Calculated properties

tetragonal ordered Ta0.5Nb0.5Co3Al2 (I4/mmm, tetragonal) by PBEsol -> incompressibility 208 GPa